Computed values

Q: What does ωB97M-V//PBE0-D3(BJ) give for the gas-phase reaction Al(iPr-amd)I2 → AlHI2 + CH3CH(CH3)NC(CH3)NC(CH3)CH3 (iPr-amd: N,N'-diisopropylacetamidinate) (remark: this method missed its lab check on main-group barriers; the saddle lies below the separated products; a bond opens before this saddle, over an unknown barrier)?
A: The ΔH‡ at 298 K for one step is 188.5 kJ/mol.

Q: What does PBE0-D3(BJ) give for the gas-phase reaction Ta(NEt2)5 + HF → TaF(NEt2)4 + HNEt2 (remark: not checked against measurements; the barrier from the reactants' complex may be much higher)?
A: The ΔH^‡ at 298 K for one step, referenced to isolated reactants is -1.4 kJ/mol and the ΔS^‡ of the elementary step at 298 K and 1 bar, vs. separated reactants is -155 J/(mol K).

Task: estimate the CCSD(T)//ωB97X-D3(BJ) result for the homogeneous gas reaction WF6 + SiCl2 → W(SiCl2F)F5 (bond insertion) (remark: the same calculation in ωB97M-V missed its lab check on activation energies; its basis overbinds saddles with such heavy atoms, so the barrier is probably too low).
Answer: ΔH‡(298 K) relative to separated reactants on the singlet surface 49.4 kJ/mol

Q: What does r²SCAN-D4//PBE0-D3(BJ) give for the gas-phase reaction MoCpH(CO)3 + NH3 → MoH(NH2)(CO)3 + CpH (remark: not checked against measurements; the saddle lies below the separated products; the barrier from the reactants' complex may be much higher)?
A: The ΔH^‡ at 298 K for one step, referenced to isolated reactants is 169.2 kJ/mol.

Task: estimate the ωB97M(2)//PBE0-D3(BJ) result for the gas-phase reaction Cr(hfac)3 + H2O → Cr(OH)(hfac)2 + Hhfac (hfac: hexafluoroacetylacetonato) (remark: not checked against measurements; the saddle lies below the separated products; the barrier from the reactants' complex may be much higher).
Answer: ΔH^‡ at 298 K for one step, referenced to isolated reactants 98.2 kJ/mol

Q: What does CCSD(T)//PBE0-D3(BJ) give for the gas-phase reaction Sb(SiMe3)3 + H2O → Sb(SiMe3)2(OH) + SiHMe3 (remark: not checked against measurements; the barrier from the reactants' complex may be much higher)?
A: The ΔH^‡ at 298 K for one step, referenced to isolated reactants is 235.1 kJ/mol.

Q: What does ωB97M(2)//PBE0-D3(BJ) give for the gas-phase reaction In(NMe2)3 + NH3 → In(NH2)(NMe2)2 + HNMe2 (remark: not checked against measurements; the saddle lies below the separated products; the reactants first form a complex; the barrier from the reactants' complex may be much higher)?
A: The ΔH^‡ at 298 K for one step, referenced to isolated reactants is -19.1 kJ/mol.

Task: estimate the CCSD(T)//PBE0-D3(BJ) result for the gas-phase reaction Al(CH3CH(CH2)CH3)2(MeCp) → Al(CH3CH(CH2)CH3)(MeCp)(CH3) + CH3CHCH2 (remark: the same calculation in ωB97M-V missed its lab check on main-group barriers; a bond opens before this saddle, over an unknown barrier).
Answer: ΔH‡ at 298 K for one step 177.4 kJ/mol

Task: estimate the CCSD(T)//PBE0-D3(BJ) result for the gas-phase reaction HfI4 + H2S → HfI3(SH) + HI (remark: not checked against measurements; the barrier from the reactants' complex may be much higher).
Answer: ΔH^‡ at 298 K for one step, referenced to isolated reactants 72.3 kJ/mol

Task: estimate the ωB97M(2)//PBE0-D3(BJ) result for the gas-phase reaction Co(iPr-amd)2 → Co(iPr-amd)(CH3) + CH3CH(CH3)NCNCH(CH3)CH3 (iPr-amd: N,N'-diisopropylacetamidinate) (remark: the same calculation in ωB97M-V missed its lab check on main-group barriers; the saddle lies below the separated products; a bond opens before this saddle, over an unknown barrier).
Answer: ΔH‡ at 298 K for one step 234.7 kJ/mol

Task: estimate the ωB97M-V//PBE0-D3(BJ) result for the gas-phase reaction Pt(MeCp)Me3 + SiH4 → Pt(MeCp)HMe2 + SiH3Me (remark: not checked against measurements; oxidative addition wasn't searched).
Answer: ΔH^‡ at 298 K for one step, referenced to isolated reactants 172.9 kJ/mol, Δ‡G (one step, 298 K, 1 bar, from separated reactants) 220 kJ/mol, Δ‡G (one step, 500 K, 1 bar, from separated reactants) 253 kJ/mol and Δ‡G (one step, 700 K, 1 bar, from separated reactants) 285 kJ/mol

Task: estimate the PBE0-D3(BJ)//ωB97X-D3(BJ) result for the gas-phase reaction Hf(CH3)2Cp2 + Si(OH)(OSiH3)3 → Hf(OSi(OSiH3)3)(CH3)Cp2 + CH4 (second reactant: a molecular model of a lone silanol; surface modeled: silica) (remark: not checked against measurements).
Answer: ΔH‡(298 K) relative to separated reactants on the singlet surface -3.3 kJ/mol